Computed values

We ran r2SCAN+rVV10 with HSE06 band edges on an As vacancy defect (Vac<sub>As</sub>) in orthorhombic ordered InAs<sub>0.75</sub>P<sub>0.25</sub> (No. 25) (site 1c at 0.5 0 0.25, in the growth that favours it most) and found that its formation energy with Fermi level in mid gap is 2.06 eV.
We ran r2SCAN+rVV10 with HSE06 band edges on In on Cd's site in Cu2CdSnTe2S2 (Fmm2) (in the growth that favours it most) (remark: further charges may be stable) and found that its formation energy with Fermi level in mid gap is 0.33 eV.
When a Na vacancy defect (Vac<sub>Na</sub>) in cubic NaBa<sub>4</sub>Sb<sub>3</sub>O<sub>12</sub> (No. 229) (in the growth that favours it most) is calculated with r2SCAN with HSE06 band edges (remark: further charges may be stable), the formation energy with Fermi level in mid gap is 0.97 eV.
When substitutional As on the P site (As<sub>P</sub>) in orthorhombic Zn<sub>7</sub>P<sub>10</sub> (No. 43) (site 16b at 0.08 0.25 0.21, in the growth that favours it most) is calculated with r2SCAN with HSE06 band edges (remark: Its formation energy is below zero at every Fermi level, so either the crystal takes up this defect in bulk, or a competing phase that would limit it isn't listed), the formation energy with Fermi level in mid gap is -0.11 eV.
When La vacancy in LaSb3Te6 (P21/m) (in the growth that favours it most) is calculated with r2SCAN+rVV10 with HSE06 band edges, the formation energy with Fermi level in mid gap is 0.33 eV.
When Se on Te's site in InTe (R-3m) (in the growth that favours it most) is calculated with r2SCAN+rVV10 with HSE06 band edges, the formation energy with Fermi level in mid gap is 0.09 eV.
When antisite P on the Ga sublattice (P<sub>Ga</sub>) in CuPt-type In<sub>0.5</sub>Ga<sub>0.5</sub>P (in the growth that favours it most) is calculated with r2SCAN with HSE06 band edges, the formation energy with Fermi level in mid gap is 1.79 eV.
When antisite Y on the Au sublattice (Y<sub>Au</sub>) in cubic Y<sub>3</sub>Au<sub>3</sub>Sb<sub>4</sub> (No. 220) (in the growth that favours it most) is calculated with r2SCAN with HSE06 band edges, the formation energy with Fermi level in mid gap is 4.85 eV.
We ran r2SCAN with HSE06 band edges on substitutional F on the S site (F<sub>S</sub>) in sinnerite (Cu<sub>6</sub>As<sub>4</sub>S<sub>9</sub>) (site 1a at 0.25 0.49 1.01, in the growth that favours it most) (remark: further charges may be stable) and found that its formation energy with Fermi level in mid gap is 1.25 eV.
When substitutional fluorine on the tellurium site (FTe) in HgBeTe₂ (I4̄2d) (in the growth that favours it most) is calculated with r2SCAN+rVV10 with HSE06 band edges, the formation energy with Fermi level in mid gap is 1.73 eV.
We ran r2SCAN with HSE06 band edges on substitutional Al on the Mg site (Al<sub>Mg</sub>) in orthorhombic Mg<sub>2</sub>ZnSeS<sub>2</sub> (No. 36) (in the growth that favours it most) (remark: further charges may be stable) and found that its formation energy with Fermi level in mid gap is -0.38 eV.
When an O self-interstitial (O<sub>i</sub>) in rhombohedral BiScO<sub>3</sub> (No. 161) (in the growth that favours it most) is calculated with r2SCAN with HSE06 band edges (remark: further charges may be stable), the formation energy with Fermi level in mid gap is 1.02 eV.